Simulation summary

Calculations on rhombohedral Na6WO6 [R-3, rhombohedral] (temp. 300 K) with DFT (r2SCAN) yield a median mean free path of heat-carrying phonons of 18 nm, a thermal-conductivity-weighted median phonon group velocity of 3.0 km s⁻¹ and a median lifetime of heat-carrying phonons of 5.7 ps.